Crystal; Space group; Functional; Result
KSrSmBr6; P-31c; r2SCAN+rVV10 shifted to the HSE06 gap; "ordinary refractive index at 589 nm 1.77; RI at 589 nm (along c) 1.75"
YAcNpO6; P-31c; r2SCAN shifted to the HSE06 gap; "ordinary refractive index at 589 nm 2.05; RI at 589 nm (along c) 1.93"
Cs2KBP2; C2/m; r2SCAN+rVV10 shifted to the HSE06 gap; "refractive index along the b axis at 589 nm 2.08; refractive index approximately perpendicular to (001) at a wavelength of 589 nm 2.44; principal refractive index at 589 nm (10° from a) 2.53"
Cs(O2)4; Immm; r2SCAN+rVV10 shifted to the HSE06 gap; "refractive index n_a at 589 nm 3.29; refractive index along the b axis at 589 nm 7.50; RI at 589 nm (along c) 1.72"